DFT results

Formula  System  Method  Nearest-neighbour N_ads–Rh_surf distance [Å]  Longest N–H bond in the adsorbed species [Å]
NH2 adsorbed on Rh(111) precovered with 2.5 Me-amd per nm²  1.57 nm² cell, Me-amd: N,N'-dimethylacetamidinate  rev-vdW-DF2  2.08  1.03